Relaxed structures from a DFT study of interstitial C at the threading edge (a-type) dislocation in AlN (P63mc)

They can include metastable forms and reference structures, such as a clean host or a free molecule. Learned potentials proposed many of the starting structures, and made any amorphous part.

The defect in the dipole's cell (Al340CN340, charge -1, net moment 1 μB), relaxed in r2SCAN:
681
Lattice="26.4386 0 -0.0002 1.6211 26.9622 -0.0001 0 0 9.9566" pbc="T T T"
Al 15.083 19.548 -0.001
Al 20.896 19.011 0.072
Al 20.063 21.957 0.074
N 8.994 9.065 1.824
N 22.224 16.174 1.83
N 25.104 16.373 1.846
N 23.584 18.961 1.812
N 26.374 19.313 1.846
N 18.893 0.206 1.903
N 22.168 0.154 1.898
N 25.474 0.255 1.896
N 2.36 0.423 1.895
N 15.561 0.399 1.902
N 5.678 0.596 1.898
N 12.249 0.584 1.903
N 8.965 0.674 1.902
N 20.555 2.826 1.897
N 23.79 2.828 1.895
N 0.626 2.93 1.896
N 17.304 2.915 1.901
N 3.941 3.099 1.898
N 13.997 3.099 1.902
N 7.299 3.308 1.902
N 10.646 3.312 1.905
N 18.998 5.524 1.896
N 22.179 5.478 1.893
N 25.367 5.514 1.893
N 2.154 5.638 1.898
N 15.79 5.652 1.903
N 5.448 5.856 1.906
N 12.504 5.877 1.911
N 8.981 6.254 1.935
N 20.66 8.187 1.886
N 23.725 8.174 1.884
N 17.618 8.295 1.889
N 26.781 8.261 1.883
N 3.344 8.45 1.881
N 14.635 8.486 1.886
N 6.223 8.74 1.859
N 11.767 8.768 1.861
N 22.201 10.872 1.876
N 25.19 10.918 1.873
N 19.22 10.96 1.881
N 1.699 11.103 1.876
N 16.287 11.163 1.885
N 4.603 11.36 1.872
N 13.385 11.396 1.877
N 7.495 11.617 1.86
N 10.489 11.629 1.862
N 20.732 13.603 1.87
N 23.691 13.561 1.859
N 17.83 13.845 1.885
N 26.61 13.753 1.867
N 3.074 14.011 1.873
N 14.915 14.061 1.882
N 5.999 14.23 1.871
N 8.992 14.312 1.872
N 11.986 14.252 1.876
N 19.365 16.517 1.887
N 1.547 16.668 1.866
N 16.446 16.736 1.885
N 4.486 16.872 1.872
N 13.497 16.905 1.883
N 7.481 16.981 1.876
N 10.499 16.991 1.88
N 21.004 19.138 1.938
N 18.068 19.392 1.885
N 2.886 19.506 1.869
N 5.915 19.628 1.878
N 15.081 19.554 1.89
N 8.98 19.679 1.883
N 12.045 19.654 1.887
N 24.076 21.796 1.912
N 20.003 21.994 1.92
N 27.397 22.045 1.879
N 16.862 22.143 1.899
N 4.184 22.211 1.884
N 7.374 22.312 1.888
N 10.542 22.336 1.891
N 13.701 22.278 1.895
N 22.132 24.424 1.904
N 25.511 24.529 1.897
N 2.412 24.719 1.89
N 18.728 24.68 1.903
N 15.436 24.845 1.901
N 5.703 24.882 1.892
N 8.954 24.973 1.895
N 12.186 24.962 1.898
Al 25.065 18.15 2.434
Al 22.626 20.481 2.415
Al 25.846 21.049 2.44
Al 18.436 21.177 2.449
Al 18.917 2.011 2.477
Al 22.168 1.96 2.474
Al 25.444 2.05 2.475
Al 2.314 2.212 2.476
Al 15.616 2.188 2.479
Al 5.649 2.396 2.477
Al 12.292 2.386 2.48
Al 8.973 2.486 2.478
Al 20.578 4.622 2.479
Al 23.777 4.624 2.478
Al 0.565 4.721 2.479
Al 17.369 4.711 2.482
Al 3.838 4.885 2.482
Al 14.108 4.887 2.485
Al 7.195 5.096 2.503
Al 10.753 5.103 2.503
Al 19.104 7.32 2.484
Al 22.188 7.272 2.481
Al 25.28 7.308 2.481
Al 1.912 7.427 2.484
Al 16.054 7.445 2.488
Al 4.914 7.619 2.486
Al 13.07 7.641 2.49
Al 7.745 7.926 2.492
Al 10.255 7.945 2.497
Al 20.687 9.978 2.482
Al 23.708 9.963 2.479
Al 17.695 10.092 2.485
Al 26.716 10.054 2.479
Al 3.234 10.247 2.478
Al 14.757 10.288 2.483
Al 6.135 10.516 2.476
Al 11.86 10.543 2.479
Al 8.996 10.763 2.476
Al 19.221 12.748 2.483
Al 22.201 12.651 2.475
Al 25.196 12.698 2.473
Al 1.694 12.898 2.473
Al 16.308 12.967 2.483
Al 4.6 13.149 2.475
Al 13.396 13.186 2.481
Al 7.514 13.369 2.48
Al 10.477 13.38 2.482
Al 23.707 15.321 2.464
Al 20.717 15.373 2.478
Al 26.62 15.54 2.464
Al 17.842 15.652 2.485
Al 3.074 15.806 2.471
Al 14.926 15.859 2.482
Al 6.009 16.006 2.477
Al 11.979 16.027 2.483
Al 8.993 16.082 2.48
Al 22.234 17.89 2.452
Al 19.464 18.337 2.502
Al 1.466 18.466 2.461
Al 16.535 18.537 2.483
Al 4.431 18.658 2.471
Al 13.541 18.692 2.482
Al 7.459 18.762 2.476
Al 10.508 18.773 2.48
Al 2.623 21.279 2.458
Al 15.253 21.341 2.475
Al 5.806 21.41 2.469
Al 12.109 21.44 2.477
Al 8.964 21.464 2.474
Al 23.847 23.603 2.459
Al 20.351 23.69 2.458
Al 27.229 23.822 2.461
Al 17.047 23.925 2.469
Al 4.093 23.994 2.467
Al 7.347 24.1 2.472
Al 10.567 24.126 2.475
Al 13.787 24.066 2.476
Al 22.141 26.253 2.469
Al 25.458 26.33 2.471
Al 2.352 26.506 2.471
Al 18.807 26.454 2.473
Al 15.494 26.637 2.476
Al 5.671 26.673 2.472
Al 8.955 26.771 2.474
Al 12.213 26.76 2.476
N 7.713 7.84 4.346
N 10.286 7.851 4.348
N 8.997 10.733 4.333
N 23.719 15.292 4.34
N 26.64 15.514 4.348
N 22.231 17.836 4.304
N 25.084 18.114 4.304
N 18.914 2.038 4.389
N 22.171 1.985 4.386
N 25.446 2.076 4.384
N 2.316 2.242 4.385
N 15.613 2.219 4.391
N 5.654 2.425 4.391
N 12.286 2.414 4.395
N 8.973 2.51 4.394
N 20.58 4.636 4.383
N 23.778 4.64 4.382
N 0.563 4.739 4.382
N 17.372 4.728 4.387
N 3.835 4.907 4.387
N 14.111 4.907 4.392
N 7.213 5.13 4.396
N 10.737 5.135 4.399
N 19.109 7.317 4.376
N 22.189 7.273 4.375
N 25.276 7.308 4.373
N 1.9 7.42 4.37
N 16.068 7.435 4.376
N 4.884 7.596 4.365
N 13.102 7.614 4.369
N 20.684 9.966 4.37
N 23.71 9.954 4.367
N 26.724 10.039 4.366
N 17.689 10.074 4.373
N 3.242 10.226 4.366
N 14.752 10.266 4.373
N 6.14 10.488 4.357
N 11.856 10.512 4.36
N 22.2 12.633 4.36
N 19.206 12.724 4.368
N 25.21 12.677 4.357
N 1.713 12.874 4.361
N 16.294 12.944 4.374
N 4.618 13.126 4.362
N 13.383 13.162 4.369
N 7.524 13.348 4.355
N 10.471 13.359 4.357
N 20.702 15.341 4.356
N 17.833 15.629 4.375
N 3.092 15.783 4.36
N 14.915 15.837 4.374
N 6.021 15.989 4.362
N 11.971 16.011 4.368
N 8.994 16.069 4.364
N 19.46 18.308 4.384
N 1.473 18.443 4.352
N 16.534 18.519 4.38
N 4.435 18.647 4.364
N 13.538 18.681 4.377
N 7.461 18.757 4.37
N 10.506 18.767 4.374
N 22.65 20.544 4.357
N 25.847 21.051 4.362
N 18.397 21.161 4.375
N 2.621 21.285 4.373
N 15.249 21.341 4.386
N 5.805 21.418 4.376
N 12.108 21.444 4.382
N 8.964 21.471 4.379
N 23.847 23.631 4.381
N 20.366 23.77 4.385
N 27.229 23.848 4.377
N 4.095 24.018 4.379
N 17.042 23.951 4.394
N 7.348 24.119 4.382
N 10.567 24.142 4.384
N 13.784 24.084 4.388
N 22.141 26.286 4.394
N 25.461 26.359 4.386
N 2.355 26.538 4.382
N 18.804 26.496 4.39
N 5.675 26.702 4.385
N 15.488 26.667 4.392
N 8.957 26.795 4.387
N 12.21 26.783 4.39
Al 5.435 5.863 4.942
Al 12.521 5.882 4.944
Al 8.989 6.309 4.864
Al 8.995 9.006 4.946
Al 25.109 16.36 4.947
Al 23.561 18.922 4.902
Al 26.345 19.286 4.95
Al 24.06 21.789 4.898
Al 27.38 22.052 4.949
Al 18.891 0.228 4.965
Al 22.166 0.173 4.961
Al 25.471 0.277 4.96
Al 2.358 0.45 4.962
Al 15.563 0.421 4.969
Al 5.679 0.619 4.962
Al 12.252 0.603 4.966
Al 8.967 0.691 4.963
Al 20.554 2.841 4.965
Al 23.79 2.846 4.963
Al 17.305 2.934 4.965
Al 0.624 2.953 4.962
Al 3.939 3.124 4.961
Al 14 3.119 4.964
Al 7.3 3.334 4.956
Al 10.648 3.334 4.957
Al 19.003 5.532 4.965
Al 22.179 5.487 4.964
Al 25.362 5.525 4.962
Al 2.144 5.649 4.958
Al 15.802 5.66 4.961
Al 20.66 8.185 4.969
Al 23.724 8.174 4.967
Al 17.622 8.287 4.97
Al 26.778 8.257 4.966
Al 3.338 8.437 4.966
Al 14.643 8.47 4.97
Al 6.227 8.706 4.958
Al 11.764 8.731 4.961
Al 19.214 10.95 4.972
Al 22.2 10.865 4.969
Al 25.197 10.909 4.967
Al 1.709 11.087 4.965
Al 16.28 11.147 4.971
Al 4.615 11.338 4.964
Al 13.376 11.374 4.969
Al 7.508 11.589 4.964
Al 10.48 11.601 4.966
Al 20.724 13.591 4.971
Al 23.697 13.55 4.965
Al 26.623 13.737 4.959
Al 17.821 13.831 4.97
Al 3.09 13.991 4.961
Al 14.904 14.043 4.972
Al 6.013 14.211 4.965
Al 11.976 14.233 4.97
Al 8.994 14.297 4.967
Al 22.225 16.163 4.969
Al 19.37 16.502 4.974
Al 1.554 16.648 4.955
Al 16.446 16.722 4.976
Al 4.493 16.857 4.964
Al 13.494 16.891 4.974
Al 7.484 16.971 4.967
Al 10.499 16.981 4.971
Al 21.057 19.08 4.966
Al 18.093 19.382 4.994
Al 2.872 19.495 4.961
Al 15.095 19.545 4.977
Al 5.91 19.625 4.966
Al 12.051 19.65 4.973
Al 8.98 19.678 4.969
Al 19.881 22.098 5.039
Al 4.176 22.223 4.96
Al 16.869 22.152 4.981
Al 7.372 22.322 4.965
Al 10.546 22.343 4.968
Al 13.711 22.283 4.973
Al 22.128 24.448 4.967
Al 25.497 24.544 4.955
Al 2.404 24.742 4.958
Al 18.729 24.71 4.981
Al 5.701 24.902 4.962
Al 15.442 24.862 4.97
Al 8.956 24.989 4.965
Al 12.19 24.975 4.967
N 6.223 8.74 6.837
N 11.768 8.768 6.839
N 8.994 9.065 6.802
N 7.496 11.617 6.838
N 10.489 11.629 6.84
N 20.734 13.611 6.848
N 23.69 13.567 6.839
N 26.612 13.751 6.844
N 6 14.23 6.849
N 8.993 14.312 6.85
N 22.226 16.198 6.825
N 25.112 16.37 6.823
N 1.55 16.667 6.845
N 23.615 18.934 6.751
N 21.032 19.198 6.817
N 26.381 19.311 6.833
N 2.89 19.507 6.847
N 24.112 21.794 6.8
N 19.99 22 6.818
N 18.894 0.203 6.881
N 22.167 0.152 6.877
N 25.473 0.253 6.872
N 2.36 0.423 6.872
N 15.563 0.397 6.881
N 5.678 0.596 6.876
N 12.25 0.584 6.881
N 8.965 0.674 6.88
N 20.555 2.825 6.875
N 23.79 2.828 6.874
N 0.625 2.93 6.874
N 17.305 2.914 6.879
N 3.941 3.099 6.876
N 13.998 3.098 6.881
N 7.299 3.308 6.88
N 10.647 3.312 6.883
N 18.998 5.525 6.875
N 22.178 5.478 6.871
N 25.366 5.514 6.872
N 2.154 5.638 6.876
N 15.79 5.652 6.881
N 5.448 5.855 6.885
N 12.504 5.877 6.889
N 8.981 6.254 6.913
N 20.66 8.188 6.865
N 23.724 8.175 6.862
N 17.618 8.296 6.867
N 26.781 8.262 6.862
N 3.344 8.45 6.859
N 14.635 8.487 6.864
N 22.201 10.874 6.854
N 25.19 10.919 6.852
N 19.222 10.963 6.859
N 1.7 11.102 6.854
N 16.288 11.165 6.863
N 4.603 11.36 6.851
N 13.386 11.396 6.855
N 17.833 13.851 6.861
N 3.075 14.01 6.851
N 14.916 14.062 6.861
N 11.987 14.252 6.854
N 19.375 16.533 6.86
N 16.448 16.739 6.864
N 4.488 16.872 6.851
N 13.499 16.905 6.861
N 7.482 16.981 6.855
N 10.5 16.991 6.858
N 18.073 19.402 6.87
N 5.917 19.629 6.856
N 15.085 19.554 6.865
N 8.981 19.679 6.861
N 12.047 19.654 6.864
N 27.403 22.046 6.853
N 16.866 22.142 6.877
N 4.186 22.212 6.861
N 7.375 22.312 6.866
N 10.543 22.335 6.869
N 13.703 22.277 6.873
N 22.136 24.413 6.888
N 25.511 24.524 6.869
N 2.412 24.72 6.867
N 18.73 24.677 6.886
N 15.436 24.845 6.878
N 5.703 24.882 6.87
N 8.954 24.973 6.873
N 12.186 24.961 6.876
Al 22.722 20.491 7.286
Al 23.708 15.33 7.444
Al 26.624 15.537 7.443
Al 3.076 15.806 7.449
Al 22.228 17.933 7.431
Al 25.077 18.141 7.424
Al 1.473 18.465 7.443
Al 4.433 18.658 7.45
Al 25.857 21.057 7.41
Al 2.627 21.28 7.435
Al 5.807 21.411 7.446
Al 23.861 23.585 7.436
Al 27.231 23.824 7.437
Al 4.094 23.995 7.444
Al 7.347 24.1 7.45
Al 25.46 26.328 7.445
Al 2.352 26.506 7.448
Al 5.671 26.673 7.45
Al 18.917 2.009 7.456
Al 22.168 1.959 7.454
Al 25.444 2.049 7.452
Al 2.314 2.212 7.454
Al 15.617 2.187 7.459
Al 5.649 2.396 7.455
Al 12.292 2.386 7.458
Al 8.973 2.486 7.457
Al 20.578 4.621 7.458
Al 23.777 4.624 7.456
Al 0.565 4.721 7.457
Al 17.37 4.711 7.46
Al 3.838 4.885 7.46
Al 14.108 4.886 7.463
Al 7.195 5.096 7.481
Al 10.753 5.103 7.481
Al 19.105 7.32 7.462
Al 22.188 7.272 7.46
Al 25.279 7.308 7.459
Al 1.912 7.427 7.462
Al 16.054 7.445 7.466
Al 4.914 7.619 7.465
Al 13.07 7.641 7.468
Al 7.745 7.926 7.47
Al 10.256 7.946 7.475
Al 20.687 9.979 7.46
Al 23.708 9.964 7.457
Al 17.696 10.093 7.463
Al 26.716 10.054 7.457
Al 3.234 10.247 7.457
Al 14.758 10.289 7.461
Al 6.135 10.516 7.454
Al 11.86 10.543 7.458
Al 8.996 10.763 7.454
Al 22.201 12.654 7.454
Al 25.195 12.7 7.451
Al 19.223 12.752 7.46
Al 1.694 12.896 7.452
Al 16.311 12.97 7.46
Al 4.601 13.149 7.453
Al 13.397 13.186 7.46
Al 7.514 13.369 7.458
Al 10.477 13.38 7.46
Al 20.718 15.383 7.457
Al 17.849 15.66 7.46
Al 14.928 15.859 7.462
Al 6.01 16.005 7.455
Al 11.98 16.027 7.461
Al 8.993 16.082 7.459
Al 19.493 18.365 7.453
Al 16.539 18.538 7.465
Al 13.544 18.693 7.46
Al 7.46 18.762 7.454
Al 10.509 18.773 7.458
Al 18.441 21.177 7.462
Al 15.255 21.34 7.458
Al 12.11 21.44 7.456
Al 8.965 21.464 7.453
Al 20.364 23.676 7.462
Al 17.044 23.925 7.454
Al 10.567 24.126 7.454
Al 13.787 24.066 7.455
Al 22.142 26.249 7.451
Al 18.809 26.451 7.461
Al 15.494 26.637 7.456
Al 8.956 26.771 7.453
Al 12.213 26.76 7.455
N 1.9 7.422 9.349
N 4.884 7.596 9.343
N 13.102 7.613 9.347
N 7.713 7.84 9.324
N 10.285 7.85 9.326
N 20.684 9.966 9.348
N 23.71 9.955 9.345
N 26.723 10.041 9.344
N 3.241 10.227 9.344
N 6.14 10.488 9.335
N 11.855 10.511 9.338
N 8.997 10.733 9.311
N 22.199 12.634 9.338
N 19.204 12.721 9.345
N 25.206 12.682 9.335
N 1.711 12.875 9.34
N 4.617 13.126 9.341
N 13.38 13.161 9.347
N 7.523 13.348 9.333
N 10.469 13.359 9.335
N 20.692 15.337 9.332
N 23.709 15.305 9.317
N 26.635 15.516 9.328
N 17.809 15.604 9.349
N 3.089 15.784 9.339
N 6.019 15.989 9.341
N 11.968 16.011 9.347
N 8.992 16.069 9.343
N 22.172 17.883 9.298
N 25.063 18.119 9.294
N 19.378 18.24 9.341
N 1.466 18.446 9.332
N 4.433 18.648 9.343
N 7.459 18.757 9.348
C 22.761 20.725 9.277
N 25.875 21.079 9.343
N 18.913 2.037 9.368
N 22.171 1.988 9.365
N 25.451 2.085 9.362
N 2.318 2.245 9.363
N 15.614 2.215 9.37
N 5.654 2.426 9.369
N 12.286 2.413 9.373
N 8.973 2.51 9.372
N 20.579 4.636 9.362
N 23.778 4.642 9.36
N 0.564 4.742 9.36
N 17.372 4.727 9.365
N 3.836 4.908 9.365
N 14.111 4.906 9.37
N 7.213 5.131 9.374
N 10.737 5.135 9.377
N 19.109 7.317 9.354
N 22.189 7.273 9.353
N 25.276 7.309 9.351
N 16.068 7.433 9.354
N 17.688 10.072 9.351
N 14.75 10.263 9.351
N 16.288 12.936 9.351
N 14.906 15.834 9.352
N 16.505 18.514 9.357
N 13.529 18.682 9.355
N 10.503 18.767 9.352
N 18.393 21.166 9.375
N 2.63 21.288 9.35
N 15.246 21.343 9.367
N 5.807 21.419 9.354
N 12.107 21.445 9.361
N 8.964 21.471 9.357
N 20.374 23.747 9.378
N 23.902 23.707 9.365
N 27.241 23.86 9.355
N 4.098 24.02 9.357
N 17.039 23.951 9.372
N 7.349 24.12 9.36
N 10.566 24.142 9.363
N 13.783 24.085 9.367
N 22.141 26.294 9.37
N 25.476 26.387 9.361
N 2.36 26.544 9.36
N 18.806 26.483 9.373
N 5.676 26.703 9.363
N 15.487 26.666 9.371
N 8.957 26.795 9.365
N 12.21 26.783 9.368
N 21.371 20.742 9.574
Al 8.989 6.309 9.842
Al 18.889 0.224 9.942
Al 22.168 0.176 9.937
Al 25.479 0.29 9.938
Al 15.567 0.413 9.946
Al 2.361 0.453 9.94
Al 5.68 0.62 9.94
Al 12.252 0.602 9.944
Al 8.967 0.691 9.941
Al 20.553 2.84 9.942
Al 23.791 2.848 9.94
Al 17.305 2.932 9.943
Al 0.626 2.957 9.94
Al 3.94 3.126 9.939
Al 14.001 3.117 9.942
Al 7.301 3.334 9.934
Al 10.648 3.333 9.936
Al 19.003 5.532 9.943
Al 22.178 5.487 9.943
Al 25.363 5.527 9.94
Al 2.144 5.651 9.936
Al 15.802 5.659 9.939
Al 5.436 5.864 9.921
Al 12.521 5.881 9.922
Al 20.66 8.185 9.947
Al 23.724 8.175 9.945
Al 17.622 8.286 9.948
Al 26.778 8.259 9.944
Al 3.338 8.438 9.945
Al 14.642 8.469 9.948
Al 6.226 8.707 9.936
Al 11.764 8.731 9.939
Al 8.995 9.006 9.924
Al 19.213 10.948 9.95
Al 22.2 10.866 9.947
Al 25.195 10.912 9.944
Al 1.708 11.088 9.943
Al 16.278 11.142 9.949
Al 4.615 11.339 9.942
Al 13.375 11.373 9.947
Al 7.508 11.589 9.942
Al 10.48 11.601 9.944
Al 20.722 13.59 9.949
Al 23.692 13.558 9.941
Al 26.621 13.739 9.938
Al 17.812 13.818 9.949
Al 3.088 13.991 9.94
Al 14.902 14.041 9.949
Al 6.013 14.211 9.944
Al 11.975 14.233 9.948
Al 8.993 14.297 9.945
Al 22.209 16.184 9.93
Al 25.102 16.365 9.927
Al 19.338 16.47 9.949
Al 1.55 16.651 9.933
Al 4.491 16.857 9.942
Al 7.483 16.971 9.946
Al 10.496 16.982 9.949
Al 23.536 18.954 9.89
Al 26.335 19.298 9.922
Al 2.869 19.497 9.939
Al 5.908 19.625 9.944
Al 8.978 19.678 9.948
Al 24.151 21.894 9.936
Al 27.399 22.063 9.929
Al 4.181 22.225 9.939
Al 7.373 22.323 9.943
Al 10.545 22.344 9.947
Al 22.131 24.451 9.935
Al 25.52 24.585 9.935
Al 2.411 24.749 9.937
Al 5.703 24.904 9.941
Al 15.445 24.859 9.948
Al 8.956 24.99 9.943
Al 12.19 24.976 9.945
Al 16.437 16.718 9.951
Al 13.49 16.891 9.952
Al 18.063 19.381 9.954
Al 12.046 19.651 9.951
Al 16.888 22.148 9.955
Al 13.711 22.285 9.95
Al 18.752 24.671 9.951
